A Bi atom occupying an In lattice site in InP (lowest-energy configuration for each charge state) was studied in DD-r2SCAN, where its diagonal component of the isotropic elastic dipole tensor, P11 = P22 = P33 (charge state +2, EF at VBM, positive for lattice expansion) equals 5.3 eV.
Within HSE06, substitutional vanadium in Ge (lowest-energy configuration for each charge state) is found to have a diagonal component of the isotropic elastic dipole tensor, P11 = P22 = P33 (charge state -1, EF at VBM, positive for lattice expansion) of 2.5 eV.
The vacancy-Co pair (V_Ni–Co_Ni) in Ni (at the global minimum of its migration energy profile) was studied in PBEsol (remark: a rival form or path lies close; the same calculation in RPBE missed its lab check), where its isotropic elastic dipole (positive for lattice expansion) equals -5.4 eV.
Within HSE06, a Nb atom occupying a Ga lattice site in GaP (lowest-energy configuration for each charge state) (remark: not checked against measurements) is found to have a diagonal component of the isotropic elastic dipole tensor, P11 = P22 = P33 (charge state 0, positive for lattice expansion) of 4.1 eV.
A Ni atom occupying a Mg lattice site in MgO (lowest-energy configuration for each charge state) was studied in HSE06 (remark: the supercell may bias an open shell's anisotropy; not checked against measurements), where its diagonal component of the isotropic elastic dipole tensor, P11 = P22 = P33 (charge state 0, positive for lattice expansion) equals -0.6 eV.
Within PBEsol, interstitial Ni in c-BN (at the global minimum of its migration energy profile) (remark: a rival form or path lies close; not checked against measurements) is found to have a diagonal component of the isotropic elastic dipole tensor, P11 = P22 = P33 (charge state +2, EF at VBM, positive for lattice expansion) of 34.2 eV.
Within DD-r2SCAN, a Tc atom occupying a Si lattice site in zinc blende SiGe (ordered alloy, ground-state structure in each charge state) (remark: not checked against measurements) is found to have a diagonal component of the isotropic elastic dipole tensor, P11 = P22 = P33 (charge state +1, EF at VBM, positive for lattice expansion) of 2.6 eV.
Substitutional Sn in face-centered cubic Co was studied in PBEsol (remark: the same calculation in RPBE missed its lab check), where its isotropic elastic dipole (positive for lattice expansion) equals 12.1 eV.